DFT results

At the r2SCAN+rVV10 level, the reaction Sr-O + HF → Sr-F + H-O of one molecule with one Sr-O bond in amorphous SrTiO3 (at one 2.66 Å bond picked as typical, with the attacked Sr bonded to 6 O, and the leaving O to 1 Ti and 3 Sr at angles of 96°, 98° and 107° to the bond, in the product) (remark: a learned potential made the glass; other bonds change too; the molecule falls apart with no barrier) shows a distance between the attacked Sr and the leaving O of 3.36 Å, a distance between the attacked Sr and the F of the molecule of 2.43 Å, an interatomic distance between the reacting molecule's F and the migrating H of 3.18 Å and a r(leaving O···transferred H) of 1.02 Å.